First-principles data

ordered InSe0.5S0.5 (space group P-6m2, No. 187) was studied in PET-OMat-S+D3(BJ) (machine-learned potential) (remark: without LO-TO splitting), where its highest optical phonon frequency at Γ equals 269 cm-1.
Within PBE+D3(BJ), TiSnSe4 (space group P3m1, No. 156) (+2.25% [0001] uniaxial strain) (remark: without LO-TO splitting) is found to have a highest optical phonon frequency at Γ of 271 cm-1.
YScO3 (yttrium orthoscandate) (space group P3m1, No. 156) was studied in GGA-PBEsol (remark: without LO-TO splitting), where its highest optical phonon frequency at Γ equals 555 cm-1.
Within LDA, HgZnSSe (space group R3m) (+3% biaxial strain in the (0001) plane) (remark: without LO-TO splitting) is found to have a highest optical phonon frequency at Γ of 271 cm-1.
Within GGA-PBE, In2WO6 (space group P4_2/mnm, No. 136) ((001) biaxial strain, ε_∥ = +2%, ε_⊥ = 0) (remark: without LO-TO splitting) is found to have a highest optical phonon frequency at Γ of 765 cm-1.
HgCdSSe (space group Pmm2, No. 25) was studied in SevenNet-0 (machine-learned potential) (remark: without LO-TO splitting), where its highest optical phonon frequency at Γ equals 228 cm-1.
Within PET-OMat-S+D3(BJ) (machine-learned potential), YSc2Ga3N6 (space group Cm, No. 8) (remark: without LO-TO splitting) is found to have a highest optical phonon frequency at Γ of 683 cm-1.
HfSSe (space group C2/m, No. 12) (under 4.5 GPa) was studied in PBE+D3(BJ) (remark: without LO-TO splitting), where its highest optical phonon frequency at Γ equals 324 cm-1.
MgHfAgTl (space group F-43m, No. 216) was studied in GGA-PBE (remark: without LO-TO splitting), where its highest optical phonon frequency at Γ equals 195 cm-1.
ScInO3 (space group P6_3/mmc, No. 194) was studied in GGA-PBE (remark: without LO-TO splitting), where its highest optical phonon frequency at Γ equals 612 cm-1.
InGaNAs (space group R3m, No. 160) was studied in SevenNet-0 (machine-learned potential) (remark: without LO-TO splitting), where its highest optical phonon frequency at Γ equals 413 cm-1.
A nanosheet of WS2 (tungsten(IV) sulfide) was studied in PET-OMat-S (machine-learned potential) (remark: without LO-TO splitting), where its highest optical phonon frequency at Γ equals 425 cm-1.